DFT results

## intermetallic La2Pd2ZnCd (P-3m1, no. 164)
MACE-MPA-0 (machine-learned potential) results
E_f: -0.63 eV per atom

## intermetallic Ir5CoAl4 (P4/mmm, no. 123), (001) in-plane biaxial strain of -0.5%
DFT-PBEsol results
volume per atom: 13.2 Å^3/atom